{"formula": "CrMoCN", "sg": "P-3m1, trigonal", "case": "(11-20) facet, thickness t = 4.1 Å", "xc": "DFT-r2SCAN", "D(E) averaged from about 0.2 eV below to about 0.2 eV above EF [states/eV per atom]": 0.720}
{"formula": "rutile titania", "sg": "P4_2/mnm, tetragonal", "expt.": "band gap = 3.0 eV (rutile)", "xc": "HSE12", "calculated largest Eg near the Fermi energy [eV]": 3.964, "calculated energy separation between the highest filled and lowest empty states [eV]": 3.964}
{"formula": "Cs2TlSb", "sg": "Imm2", "case": "(100) surface, 9.2 Å film", "xc": "DFT-PBEsol", "conduction band minimum below the vacuum level [eV]": 1.2}
{"formula": "Li3NdBi2", "sg": "P-3m1, trigonal", "case": "(10-10) facet, thickness t = 8.1 Å", "xc": "PBEsol+SOC", "work function φ [eV]": 3.6}
{"formula": "Pt4Ni3Pd3Cu2", "sg": "I4/mmm", "xc": "MACE-MPA-0 (machine-learned potential)", "K0 [GPa]": 189}
{"formula": "MgRhZn", "case": "thin film exposing the (001) face, roughly 14 angstroms thick, using the ordered phase's crystallographic axes, outermost magnesium atoms replaced by silver", "xc": "DFT-r2SCAN", "work function φ [eV]": 4.8}
{"formula": "CoPdAu2Sn4", "sg": "C2/m, monoclinic", "xc": "DFT-PBEsol", "calculated electronic band gap [eV]": 0.0}
{"formula": "MgCd2Se3", "sg": "Cm", "case": "As substituting for Se (site 2 of 6), 1 in 12", "xc": "DFT-PBEsol", "remark": "doubtful: it relaxed to a cell whose proportions differ from the given one's by over 8%", "ΔE_sub [eV]": 2.2}
{"formula": "CaMgGe", "sg": "Pnma, orthorhombic", "case": "(100) facet, thickness t = 7.4 Å", "xc": "r²SCAN+rVV10", "conduction band minimum below the vacuum level [eV]": 1.9}
{"formula": "Ca3Co4Ga2", "sg": "C2/m, monoclinic", "case": "(001) facet, thickness t = 7.7 Å", "xc": "DFT-r2SCAN", "magnetization M [μ_B/atom]": 0.7}
{"formula": "D03 triiron aluminide", "case": "Cu_Al, 1 out of 8", "xc": "EV93", "D(E) averaged from about 0.4 eV below to about 0.4 eV above EF [states/eV per atom]": 0.885, "degree of spin polarisation around EF [%]": -43.64, "total spin moment per cell [Bohr magnetons]": 50.04, "maximum site-projected spin moment [Bohr magnetons]": 2.371}
{"formula": "Mg2ZrRh", "sg": "C2/m, monoclinic", "case": "Rh_Mg^{0} (12-fold site), 32-atom supercell, referenced to the pure elements", "xc": "DFT-PBEsol", "defect formation energy [eV]": -0.4}
{"formula": "MoNbAs3", "sg": "C2/m, monoclinic", "case": "Si_As (next to 3 Mo and 1 Nb), 1 out of 18", "xc": "DFT-r2SCAN", "lattice constant a [angstrom]": 13.89, "b [angstrom]": 3.300, "cell parameter along the c axis [angstrom]": 10.02, "average distance from the dopant site to its 4 nearest neighbors [angstrom]": 2.546, "relative change in volume per atom [%]": -0.681}
{"formula": "K2CdSnS4", "sg": "I-42m, tetragonal", "xc": "DFT-PBEsol", "Debye temperature derived from elastic moduli [K]": 223.4}
{"formula": "CaLa2Zn", "sg": "Immm, orthorhombic", "case": "(001) facet, thickness t = 12.3 Å", "xc": "DFT-PBEsol", "surface energy per unit area [J/m^2]": 1.1}
{"formula": "CaMgS2", "case": "thin film exposing the (001) face, roughly 8 angstroms thick, using the ordered phase's crystallographic axes, outermost magnesium atoms replaced by copper", "xc": "DFT-r2SCAN", "D(E) averaged from about 0.2 eV below to about 0.2 eV above EF [states/eV per atom]": 0.508}
{"formula": "ScAuGa", "sg": "Pnma", "xc": "DFT-r2SCAN", "ΔEf [eV atom⁻¹]": -0.8}
{"formula": "AgBi2O3F", "sg": "P2_1/m, monoclinic", "case": "(010) facet, thickness t = 3.5 Å", "xc": "DFT-HSE06", "ionization potential (IP) [eV]": 5.9}
{"formula": "MnPSe4", "sg": "C2/m", "case": "sheet, 1 layer", "xc": "r²SCAN+rVV10", "work function φ [eV]": 5.4}
{"formula": "Ba2AgIn7", "sg": "P-4m2, tetragonal", "case": "V_In^{0} (site 3 of 5), 30 atoms/cell", "xc": "rev-vdW-DF2", "D(E) averaged from about 0.4 eV below to about 0.4 eV above EF [states/eV per atom]": 0.405}
{"formula": "CdSn3O4", "sg": "P2_1/m, monoclinic", "case": "F_O (site 1 of 4), 1 out of 16", "xc": "HSE06+D3(BJ)", "calculated largest Eg near the Fermi energy [eV]": 0.200, "calculated energy separation between the highest filled and lowest empty states [eV]": 0.000}
{"formula": "Ir3Co", "sg": "Pmmm, orthorhombic", "case": "V_Ir^{0} (next to 2 Co and 10 Ir), supercell of 32 atoms, under iridium-rich conditions", "xc": "DFT-r2SCAN", "defect formation energy [eV]": 2.0}
{"formula": "Ba2CuO3", "sg": "Immm, orthorhombic", "case": "(100) facet, thickness t = 9.4 Å", "xc": "r²SCAN+rVV10", "calculated electronic band gap [eV]": 0.0}
{"formula": "CoCu3", "sg": "C2/m", "case": "(010) surface, 3.7 Å film", "xc": "PBEsol+DMFT", "highest long-lived on-site d-electron moment in the paramagnetic (PM) phase [Bohr magnetons]": 1.707, "maximum equal-time d-shell moment [Bohr magnetons]": 1.872, "quasi-particle mass in units of the bare band mass": 7.931}
{"formula": "In4Ga2As5Sb", "sg": "P1, triclinic", "case": "V_Ga^{0} (site 2 of 2), 24 atoms/cell", "xc": "vdW-DF3-opt1", "calculated energy separation between the highest filled and lowest empty states [eV]": 0.000}
{"formula": "EuPtGe3", "sg": "I4mm, tetragonal", "case": "(100) facet, thickness t = 8.9 Å", "xc": "DFT-PBEsol", "mean NN distance [angstrom]": 2.593, "film thickness measured between the outermost atomic centers [angstrom]": 7.048, "closest atom–atom distance [angstrom]": 2.398}
{"formula": "Y3Al", "sg": "Pm-3m, cubic", "case": "(311) facet, thickness t = 8.5 Å", "xc": "optPBE-vdW", "work function φ [eV]": 3.4}
{"formula": "ordered GeS0.5Se0.5", "case": "V_Se^{0} in a sheet, 32 atoms/cell", "xc": "DFT-PBEsol", "conduction band minimum below the vacuum level [eV]": 3.8}
{"formula": "Mg2RuGa", "sg": "P6_3/mmc, hexagonal", "case": "(10-10) facet, thickness t = 14.9 Å", "xc": "DFT-HSE06", "calculated electronic band gap [eV]": 0.0}
{"formula": "Au2Cu", "sg": "Pnma", "case": "(010) surface, 4.0 Å film", "xc": "DFT-PBEsol", "surface energy per unit area [J/m^2]": 1.3}
{"formula": "CoTiRhSe4", "sg": "Cm, monoclinic", "xc": "DFT-r2SCAN", "closest atom–atom distance [angstrom]": 2.429}
{"formula": "CsYbS2", "sg": "P6_3/mmc, hexagonal", "case": "P_S, 1 out of 16", "xc": "DFT-r2SCAN", "lattice constant a [angstrom]": 4.071, "cell parameter along the c axis [angstrom]": 15.98, "average distance from the dopant site to its 3 nearest neighbors [angstrom]": 2.770, "relative change in volume per atom [%]": 0.572}